First-principles data

Within G0W0 from r2SCAN (with r2SCAN's spin-orbit coupling added), KLa2NbO6 in C2/m is found to have a calculated E_g^dir (G0W0+SOC) of 5.75 eV and a calculated direct QP gap minus fundamental QP gap (G_0W_0, SOC included) of 0.02 eV.
Within r2SCAN+rVV10, Li2CsBS3 in Pnma, No. 62 is found to have a ρ_calc of 2.67 g/cm^3, a formation energy with respect to competing phases of -11 meV per atom and a cohesive energy of 4.04 eV atom⁻¹.
Within the Boltzmann equation for a metal (on r2SCAN's electron-phonon coupling, with PBEsol's spin-orbit correction), MoTa2Ti in F-43m, No. 216 (spin-orbit: if heavy) is found to have a ρ_ph(300 K) from r2SCAN with any SOC correction of 28.69 μΩ-cm, a phonon-limited resistivity at 300 K along the most conductive direction (r2SCAN, with any spin-orbit correction) of 28.69 μΩ-cm, a maximum-to-minimum directional resistivity ratio from r2SCAN with any spin-orbit coupling correction of 1.00, an electron λ_mfp (300 K, r2SCAN, any SOC correction applied) of 1.8 nm, a Drude relaxation time at 300 K (r2SCAN, with any spin-orbit correction) of 3.1 fs and a r2SCAN resistivity of a square wire of width 8 nm at 300 K, including any spin-orbit correction of 34.0 μΩ-cm.
Within r2SCAN, Hf2Mo2C3 in R-3m is found to have a ρ_calc of 11.17 g/cm^3, a formation energy with respect to competing phases of 69 meV per atom, a cohesive energy of 7.30 eV atom⁻¹ and an electronic density of states at the Fermi level N(E_F) of 0.41 per eV per atom.
chalcopyrite SnZnP2 was studied in r2SCAN, where its κ_L along the highest-κ direction at 300 K (r2SCAN, BTE) equals 38.85 W/m-K.
the Ga4Se3(010) surface in Pnnm, No. 58 was studied in r2SCAN+rVV10, where its surface energy equals 0.36 J/m^2.
Within linear response in r2SCAN, Ga2Pd2Mg7 in C2/m, No. 12 is found to have a λ of 0.30.
Within r2SCAN, averaged at 300 K, over all directions, RuSb12O20 in I23, No. 197 is found to have a ⟨m_h*⟩ of 6.39 m_0.